First-principles data

| formula | symmetry | system | theory | remark | migration barrier for interstitial Cu along the easiest path, by HSE06 [eV] |
|---|---|---|---|---|---|
| 4H-carborundum | - | ion: Cu, by: interstitial, directions: 1 | a search for hops corrected in HSE06 (with a learned potential, which alone relaxed some or all structures) | here with no correction for the supercell's size | 1.66 |
| Ga2SnO4 | #40 | - | HSE06 (on a learned potential's structures, which DFT didn't relax again where its forces were small, with any size correction from that potential's own relaxations, and in HSE06's lattice) | - | 0.68 |